First-principles data

DyLiSe2 in No. 166 by r²SCAN => mean force-constant self-term for Li 14 N/m, mean force-constant self-term for Dy 126 N/m, mean force-constant self-term for Se 92 N/m
La6UO12 in R-3 by r²SCAN => mean force-constant self-term for La 197 N/m, mean force-constant self-term for U 622 N/m, mean force-constant self-term for O 131 N/m
paracostibite (CoSbS) by r²SCAN => mean force-constant self-term for Co 209 N/m, mean force-constant self-term for Sb 186 N/m, mean force-constant self-term for S 181 N/m
MoTaMnO6 in No. 102 by r2SCAN+U => mean force-constant self-term for Mn 148 N/m, mean force-constant self-term for Ta 417 N/m, mean force-constant self-term for Mo 459 N/m, mean force-constant self-term for O 211 N/m